Simulation summary

Formula; Case; Method; Result
Er-doped rocksalt AlN with 25% of the cation sites substituted; zero stress, one Al₃₆Er₁₂N₄₈ special quasirandom structure (SQS); r²SCAN+rVV10; "CN_eff(Al) 5.2; d_mean(Al), bond length 2.044 angstrom; CN_eff(Er) 5.8; d_mean(Er), bond length 2.285 angstrom; CN_eff(N) 5.0; d_mean(N), bond length 2.080 angstrom"
zinc blende Al0.75Sc0.25N with Hf on 6.25% of the cation sites and compensating vacancies on 2.08% of the cation sites; stress-free, one quasi-random Al32Sc12Hf3N48 cell; r²SCAN+rVV10; "CN_eff(Al) 4.0; d_mean(Al), bond length 1.910 angstrom; CN_eff(Sc) 3.9; d_mean(Sc), bond length 2.067 angstrom; CN_eff(Hf) 3.9; d_mean(Hf), bond length 2.028 angstrom"